Computed values

Ba2AgAu7 in P-4m2
functional: DFT-r2SCAN
CIELAB lightness: 76
color coordinate a*: -2
CIELAB b*: 13
chroma C*: 13

trigonal CsPa(PO4)2 in P-3
functional: DFT-r2SCAN
electron density-of-states effective mass: 34 m_e
conduction band effective density of states N_c at 300 K: 5e+21 cm^-3
energy separation between the two lowest conduction bands: 0.36 eV
hole effective mass: 4.7 m_e
m_dh*: 8.3 m_e
effective valence band density of states (300 K): 5.9e+20 cm^-3

monoclinic BaYCr2O8 in C2
functional: r2SCAN+U
average atomic basin volume of barium from Bader analysis: 24.7 Å3
average atomic basin volume of yttrium from Bader analysis: 13.1 Å3
average atomic basin volume of chromium from Bader analysis: 7.5 Å3
average atomic basin volume of oxygen from Bader analysis: 18.1 Å3

hexagonal SrZrNi2As2 in P6_3/mmc
functional: DFT-r2SCAN
occupation n_4p per As atom: 4.2
centre of gravity of the occupied As 4p states with respect to the Fermi energy: -3.79 eV

monoclinic Rb2SiSeS2 in C2/m
functional: r2SCAN+rVV10
average atomic basin volume of rubidium from Bader analysis: 28.8 Å3
average atomic basin volume of silicon from Bader analysis: 6.7 Å3
average atomic basin volume of selenium from Bader analysis: 43.5 Å3
average atomic basin volume of sulfur from Bader analysis: 36.5 Å3

trigonal K3LiBe2H8 in P-3m1
functional: r2SCAN shifted to the HSE06 gap
refractive index in the long-wavelength limit: 1.65
high-frequency dielectric constant: 2.72
index of refraction at 589 nm: 1.68
long-wavelength birefringence: 0.016
Δn(589 nm): 0.018
V_d: 32

trigonal Zr2Rh3Au in P-3m1
functional: DFT-r2SCAN
bare intraband plasma frequency ħω_p: 3.11 eV
lowest unscreened intraband plasma energy over electric-field directions: 2.92 eV
first (lowest) plasmon energy: 12.63 eV
fraction of incident sunlight absorbed by an opaque specimen: 45 %
T_lum (film thickness 10 nm): 18 %
spectral extent of optical hyperbolicity: 0.00 eV

rhombohedral AmHf(BO3)2 in R-3c
functional: DFT-r2SCAN
formation energy per atom: -3.08 eV/atom

triclinic C13H32Br2N2O2 in P1
functional: r2SCAN+rVV10
V/N: 8.6 Å3/atom

monoclinic Zn7Al5 in C2/m
functional: DFT-r2SCAN
elastic tensor component C44: 6.9 GPa
elastic tensor component C55: 16.2 GPa
elastic tensor component C66: 14.5 GPa
elastic tensor component C15: 6.6 GPa
elastic tensor component C25: -0.5 GPa
elastic tensor component C35: 12.4 GPa

cubic Hf2MnRu in Fm-3m
functional: DFT-r2SCAN
partial DOS of Hf 5d states at E_F per eV and Hf atom: 0.37
partial DOS of Mn 3d states at E_F per eV and Mn atom: 0.77
partial DOS of Ru 4d states at E_F per eV and Ru atom: 0.26

orthorhombic K6Po2Se in Immm
functional: r2SCAN+rVV10
electron effective mass m*: 0.29 m_e

orthorhombic RbFeO2 in Pbca
functional: r2SCAN+U
formation energy per atom: -1.78 eV/atom

C6H13CdNO9 in P21
functional: r2SCAN+rVV10
energy above the hull (EAH): 82 meV/atom
cohesion energy: 4.46 eV/atom
density: 2.27 g cm⁻³

monoclinic Na2Ga2O3 in C2/m
functional: DFT-r2SCAN
energy above the hull (EAH): 17 meV/atom
cohesion energy: 4.12 eV/atom
density: 4.22 g cm⁻³

Nb4O5 in P42/nmc
functional: DFT-r2SCAN
elastic tensor component C11: 398 GPa
elastic tensor component C12: 164 GPa
elastic tensor component C13: 172 GPa
elastic tensor component C33: 409 GPa
elastic tensor component C44: 134 GPa
elastic tensor component C66: 135 GPa

HgZn(AsO4)(OH) in Pnma
functional: DFT-r2SCAN
formation energy per atom: -1.22 eV/atom

LiPaGeS4 in Imma
functional: DFT-r2SCAN
occupation n_3p per S atom: 4.5
occupied S 3p band centre relative to the VBM: -2.62 eV

hexagonal AlTa4S8 in P6_3/mmc
functional: DFT-r2SCAN
position of the reflectivity dip: 700 nm
dip reflectivity R_dip: 26 %

Zr2PdSi2 in C2/m
functional: DFT-r2SCAN
elastic tensor component C11: 257 GPa
elastic tensor component C12: 135 GPa
elastic tensor component C13: 91.3 GPa
elastic tensor component C22: 233 GPa
elastic tensor component C23: 115 GPa
elastic tensor component C33: 278 GPa

tetragonal TbFeSi in P4/nmm
functional: DFT-r2SCAN
largest sphere-integrated spin magnetic moment (4f moments omitted): 2.36 Bohr magnetons

monoclinic Li4FeW3O12 in P2
functional: r2SCAN+U
calculated E_gap: 1.74 eV

hexagonal Zr5Ge4 in P6_3/mcm
functional: DFT-r2SCAN
nearest-neighbour Zr–Ge distance: 2.68 Å
Zr–Zr nearest-neighbor distance: 2.86 Å

orthorhombic Ca5Bi2Sb2 in Cmce
functional: r2SCAN+rVV10
formation energy per atom: -1.09 eV/atom

hexagonal Zr2RuAl3 in P6_3/mmc
functional: DFT-r2SCAN
nearest-neighbour Ru–Al distance: 2.61 Å
nearest-neighbour Zr–Al distance: 3.02 Å

rhombohedral Rb2Mg3CdF12 in R-3m
functional: DFT-r2SCAN
formation energy per atom: -2.95 eV/atom

trigonal Cs3GdSb2O6 in P-3m1
functional: r2SCAN shifted to the HSE06 gap
direct-transition absorption onset at α = 1 × 10⁴ cm⁻¹: 3.87 eV
calculated optical absorption onset relative to E_g: 0.07 eV
direct-transition absorption onset at α = 10 × 10⁴ cm⁻¹: 4.34 eV
direct absorption coefficient at 589 nm: 0.00 per μm
ideal PCE at 0.5 μm absorber thickness (direct transitions only): 0.1 %

alpha-PbBiVO5
functional: r2SCAN shifted to the HSE06 gap
principal refractive index at 589 nm (axis inclined 29° to c): 2.23
index of refraction at 46° to the b-axis for a wavelength of 589 nm: 2.27
index of refraction at 47° to the b-axis for a wavelength of 589 nm: 2.31

monoclinic Ca8IrPd2 in C2/m
functional: DFT-r2SCAN
CIELAB lightness: 77
color coordinate a*: 1
CIELAB b*: 7
chroma C*: 7

IrAu2Sn6 in Immm
functional: DFT-r2SCAN
occupation n_5d per Ir atom: 8.2
centre of gravity of the occupied Ir 5d states with respect to the Fermi energy: -3.03 eV
occupation n_5d per Au atom: 9.6
centre of gravity of the occupied Au 5d states with respect to the Fermi energy: -5.55 eV
occupation n_5s per Sn atom: 1.6
centre of gravity of the occupied Sn 5s states with respect to the Fermi energy: -7.42 eV

monoclinic SrLa2YS4 in P2/m
functional: DFT-r2SCAN
position of the reflectivity dip: 410 nm
dip reflectivity R_dip: 5 %

monoclinic Cs4AuIBr2 in P2/m
functional: r2SCAN+rVV10
V/N: 49.2 Å3/atom